DFT results

crystal, method, remark, log10 of the desorption rate constant in s⁻¹ (200 °C), log10 of the desorption rate constant in s⁻¹ (300 °C), log10 of the desorption rate constant in s⁻¹ (400 °C)
CH3 adsorbed on the Ru (10-11) facet, detailed balance with unit sticking on optB88-vdW//rev-vdW-DF2, the same calculation in rev-vdW-DF2 missed its lab check on binding energies, -9.4, -4.9, -1.8
AlH(CH3)Br adsorbed at the Al-terminated γ-TiAl(110) surface, detailed balance with unit sticking on optB88-vdW//rev-vdW-DF2, "the same calculation in rev-vdW-DF2 missed its lab check on binding energies; some starts fell apart, so it may be short-lived", -0.9, 2.3, 4.5
atomic Br adsorbed on Si-terminated hexagonal MoSi2(10-11), detailed balance with unit sticking on rev-vdW-DF2, this method missed its lab check on binding energies; the surface itself rearranges, -18.6, -12.9, -8.9
TiCl3 on Si-terminated C54-TiSi2(111), detailed balance with unit sticking on RPBE//rev-vdW-DF2, the same calculation in rev-vdW-DF2 missed its lab check on binding energies, 8.3, 9.7, 10.7